ordered Mg<sub>0.5</sub>Cd<sub>0.5</sub>Ag (110) surface in No. 225, 7.0 Å film | DFT (LDA) (remark: doubtful) | density of electronic states g(E) within roughly 0.2 eV on either side of the Fermi level: 0.432 states/eV per atom
Rb<sub>3</sub>Cr<sub>2</sub>Cl<sub>9</sub> in No. 194, point defect Cr<sub>i</sub><sup>0</sup>, 28-atom cell | DFT-PBEsol | theoretical largest spacing between adjacent energy levels near the Fermi level: 0.218 eV | theoretical energy gap between occupied and unoccupied states: 0.000 eV